According to GGA-PBEsol, AlCuTe<sub>4</sub>Zn<sub>2</sub> (Aem2, No. 39) (remark: doubtful) has a directionally averaged hole effective mass (harmonic mean) of 0.212 m_0. At the WC level, MnP-type palladium monogermanide (Pnma, No. 62) (-1.2% (001) biaxial strain) shows a near-Fermi-level density of states (DOS, window half-width ≈ 0.2 eV) of 0.266 states/eV per atom. According to r2SCAN+D3(BJ), C10H10Br4N2Pt (C2/m) (+3% shear strain between [001] and [010]) has a calculated minimum direct band gap of 0.868 eV. According to HSE06, Pb7S5SeTe (R3m) has a calculated minimum direct band gap of 0.872 eV. At the r²SCAN level, Ga<sub>2</sub>Ni<sub>2</sub>PdRh (P4mm, No. 99) shows a cell volume per atom of 13 Å3/atom. According to r²SCAN, BiCu<sub>3</sub>Te<sub>4</sub> (P-43m, No. 215) has a cell volume per atom of 29 Å3/atom. At the HSE06 level, Au<sub>2</sub>CuGa (P4/mmm, No. 123) (with the lattice vectors of Pt<sub>2</sub>CuGa) shows a calculated band gap of 0.0 eV. At the MS-B86bl level, Co<sub>3</sub>MnNi<sub>2</sub>Pd<sub>2</sub> (P-4m2, No. 115) shows a net magnetic moment μ of 1.4 μ_B/atom.